formula	symmetry	method	In₃Al₂AsSb₄–In₃Ga₂AsSb₄ mixing energy (Cm endmembers as reference) [meV/atom]
In3AlGaAsSb4	Cm	DFT (LDA)	-6.109